Computed values

[DFT-HSE06] α-GaN, Ca-Fe pair (Ca_Ga–Fe_Ga), most stable geometry for each charge state (remark: not checked against measurements): E_f(strained) − E_f(unstrained) for q = +1 at E_F = E_VBM, hydrostatic ΔV/V_0 = -1.5% = 211 meV, E_f(strained) − E_f(unstrained) for q = +1 at E_F = E_VBM, hydrostatic ΔV/V_0 = +1.5% = -209 meV, E_form(ε_biax = -2%) − E_form(ε_biax = 0), (001) plane, q = +1, E_F = E_V = 527 meV, E_form(ε_biax = +2%) − E_form(ε_biax = 0), (001) plane, q = +1, E_F = E_V = -524 meV, change in defect formation energy at -1% strain under uniaxial stress along [100] for charge state +1, most favorable orientation, Fermi level at the VBM = 127 meV, change in defect formation energy at +1% strain under uniaxial stress along [100] for charge state +1, most favorable orientation, Fermi level at the VBM = -78 meV
[r2SCAN with semicore states] amorphous mixed oxide of indium, gallium and zinc in the atomic proportions 2:3:1, Ga atom (bonded to 4 O at 1.83 to 1.93 Å) (the lower in coupling of 2 such), defect-free, melt-quenched sample 4 (remark: such values missed their lab check; a learned potential made the glass; the sign means little, as η is near 1): C_Q(⁷¹Ga) = -16.4 MHz
[r2SCAN+rVV10//rev-vdW-DF2] adsorbed-state conversion of Hf(NH3)Br4 into Hf(HBr)(NH2)Br3 on (100)-oriented HfN with hafnium/nitrogen surface termination (remark: this method puts whole depositions too far uphill): reaction energy at infinite separation of the adsorbed species = 1.63 eV
[r2SCAN+rVV10 with PBEsol's Born charges and ε∞] perovskite BaTiO3 with 2 Nd for Ba and 2 Al for Ti in 8 formula units, one quasi-random cell, stress-free, space group Cm, pseudocubic axes a ≤ b ≤ c, single domain at 0 K and fixed strain (remark: this method missed its lab check; seems to include a switch that may be irreversible; the cell is polar, so this may be a frozen ferroelectric's response): effective dielectric constant along the a axis over a ±1 MV/cm field range = 170, polarization change ΔP along a under 1 MV/cm applied in the dielectrically stiffer sense = 10.28 μC/cm2, capacitive energy density at an a-axis electric field of 1 MV/cm with the stiffer polarity = 4.33 J/cm³, field-induced polarization along a at 1 MV/cm (softer sense) = 19.69 μC/cm2, ESD at 1 MV/cm along a (softer bias polarity) = 4.50 J/cm³
[G0W0@ωB97X-D3(BJ)//ωB97X-D3(BJ)] gaseous AlMe2(SiCl3), name: dimethyl(trichlorosilyl)aluminium (remark: not checked against measurements): binding energy of the occupied level numbered 14 from the HOMO, degenerate sets counted once = 26.0 eV
[r2SCAN+rVV10 + SOC] Si on W's site beside a vacancy of S in free-standing monolayer 2H-WS2 (remark: such values missed their lab check): ε(0/+) − E_v = -0.08 eV, E_c − ε(0/+) = 1.79 eV, (+1/0) charge transition level relative to the vacuum level = -5.80 eV, ε(-/0) − E_v = 1.18 eV, E_c − ε(-/0) = 0.54 eV, (0/-1) charge transition level relative to the vacuum level = -4.55 eV
[DFT-r2SCAN] Mg1 O1 (space group No. 225), N-Na pair (N_O–Na_Mg), most stable geometry for each charge state (remark: the supercell may bias an open shell's anisotropy; not checked against measurements): min. slope of formation energy vs. (001) biaxial tensile strain across orientational variants of the defect, q = +3, E_F = VBM = -414 meV/%, maximum dE_f/dε over defect orientations for biaxial tensile strain in the (001) plane, q = +3, E_F at the VBM = -303 meV/%, lowest slope of formation energy vs. tensile strain among defect orientations, uniaxial stress along [110], charge +3, Fermi level at the valence band maximum = -238 meV/%, max ∂E_form/∂ε for [110] uniaxial stress, tension positive, maximum taken over orientations, charge state q = +3, ε_F = VBM = -109 meV/%
[rev-vdW-DF2//r2SCAN+rVV10] hydroxylated monoclinic ZrO2(-111), with 4.5 bridging OH per nm², reaction O-H* + Zr(MeCp)2Me(OMe) → O-Zr(MeCp)2Me* + MeOH (first ligand exchange), 1.33 nm² cell (remark: not checked against measurements): overall reaction energy ΔE (isolated reactants → isolated products) = -0.73 eV, energy change on going from infinitely separated reactants to surface-bound products, before any desorb = -0.98 eV, desorption energy of the gas-phase product = 0.25 eV
[r2SCAN+rVV10] shorted metal-ferroelectric-metal structure of Pca2_1 Hf0.5Zr0.5O2(001) with O-terminated IrO2(100) as top and bottom electrodes, 10 cation planes thick, ordered alloy, rutile IrO2 strained to fit the film, abrupt single-domain model, polarization counted from cubic fluorite (remark: not checked against measurements; the film became distorted at an interface): out-of-plane internal field E_int in the film (positive if parallel to the polarization) = -9.0 MV/cm
[r2SCAN+rVV10] otherwise clean InN(10-10) surface, reaction OH* + H* → O* + H2(g) (elimination from an adsorbed fragment; the group's H leaves with the other site's H) at two bonded surface atoms (In-OH and N-H), surface supercell of 1.61 nm² (remark: not checked against measurements; the surface rearranged as it relaxed): reaction energy to the separated products at the best site found = 4.38 eV
[DFT-r2SCAN] diamond-cubic Ge (space group Fd-3m), B on Ge's site next to N on Ge's site, at the measured lattice, charge 0, C3v symmetry, atom: the defect's N, with 3 Ge as neighbours: Einstein frequency along the stiffest axis (all other atoms fixed) = 526 1/cm, single-atom vibrational frequency along the axis of intermediate stiffness with all other atoms frozen = 525 1/cm, lowest principal Einstein frequency of the atom with the rest of the lattice held fixed = 249 1/cm
[r2SCAN+rVV10] AsH3 adsorbed on bare AlN(10-10), coverage 1.08 per nm², reacted: split into AsH2 (on Al) and H (on N), 1 As-H bond opened (remark: not checked against measurements; other products may be lower): E_ads for reactive adsorption from the gas phase (negative if exothermic) = -2.13 eV
[DFT-r2SCAN] Ru in the core of the Σ5 (001) CSL twist boundary in bcc Mo, taking the place of molybdenum atoms, 2.01 solute atoms per square nanometre: shortest Ru–Mo interatomic distance = 2.46 angstrom, net Bader charge of the Ru solute atom = -0.88 e, expansion normal to the boundary relative to the clean boundary = -0.04 angstrom
[DFT-HSE06] near-interface oxygen vacancy in a-HfO2/a-Al2O3, z = 0.1 Å into a-Al2O3 (z = 0 at interface 1), bonding neighbors: 1 Al, 2 Hf, E_F = 0 at the a-HfO2 VBM, O2 molecules as chemical potential reference (remark: one site in one model; not checked against measurements): ΔH_f (q = 0) = 6.68 eV, ΔH_f (q = -1) = 11.57 eV, ΔH_f (q = -2) = 17.10 eV
[transition-state theory on r2SCAN+rVV10] carbon-doped oxide (SiCOH) with one CH3 per Si (amorphous Si22C22O33H66 model), one Cl2 molecule, at the bottleneck in one periodic cell, closest contact 2.51 Å between Cl of the gas and H of the glass, opening centred 1.17 Å from the nearest atom of the undisturbed structure (remark: not checked against measurements; the glass is a bond-switching model; for the intact gas, which may also react with the glass; one of the path's saddles is unconfirmed, so the barrier may be too low; the top is approximate, as no saddle converged; uncertain by an order of magnitude or more; a real film may be far more permeable): cell-specific log10 permeability (mol/(m s Pa), dilute gas, T = 25 °C) = -22.4, cell-specific log10 permeability (mol/(m s Pa), dilute gas, T = 200 °C) = -19.8, cell-specific log10 permeability (mol/(m s Pa), dilute gas, T = 400 °C) = -18.5
[r2SCAN+rVV10] α-cristobalite SiO2(101) with a single-silanol surface concentration of 4.9 × 10¹⁴ cm⁻², reaction O-Ti(OEt)3* + H2O → O-Ti(OH)(OEt)2* + EtOH (co-reactant's ligand exchange; following O-H* + Ti(OEt)4 → O-Ti(OEt)3* + EtOH; the grafted Ti is bonded to one O of the surface), simulation cell of area 1.63 nm²: lower bound on the magnitude of the TS imaginary frequency = 317 1/cm